First-principles data

When a rutile TiO2 supercell (8 formula units) containing 1 oxygen vacancy and 2 Ga substituting for Ti (single-domain (101) thin film coherent with IrO2, at 0 K and constant strain, energetically preferred among sampled configurations, P1 structure, axes of the rutile parent cell) is calculated with LDA (remark: the same calculation in r2SCAN+rVV10 missed its lab check; for one orientation of the dopants; undoped rutile TiO2 comes out much too soft), the min. principal dielectric constant (static) is 49.3, the median eigenvalue of the static permittivity tensor ε_s is 72.7 and the largest principal static dielectric constant is 120.
We ran PBEsol on B-doped wurtzite Al0.67Sc0.33N with B on 16.7% of cation sites ((0001) growth plane, +1% biaxial strain, disorder represented by a single quasi-random Al24Sc16B8N48 supercell) (remark: the same calculation in r2SCAN+rVV10 missed its lab check) and found that its thickness-extensional coupling factor squared, k_t² is 23.6 %.
When cleavage on the (10-11) plane of SiO2 (P3121) (α-quartz structure, a corrugated cut whose sides interlock by 0.76 Å, with O outermost on both sides) is calculated with r2SCAN (remark: the indices depend on the axes' setting, which may be turned 180° about c from the usual one), the P-wave modulus perpendicular to the plane is 88 GPa.
We ran scalar-relativistic ωB97M-V on a two-atom system of uncharged O and Sb in free space (zero of energy at infinitely separated atoms, lowest electronic state obtained) (remark: not checked against measurements) and found that its pair potential V(r) at r = 1.1 Å is 39.76 eV, its pair potential V(r) at r = 1.2 Å is 21.49 eV, its pair potential V(r) at r = 1.3 Å is 10.10 eV, its pair potential V(r) at r = 1.4 Å is 3.238 eV, its pair potential V(r) at r = 1.5 Å is -0.720 eV and its pair potential V(r) at r = 1.6 Å is -2.836 eV.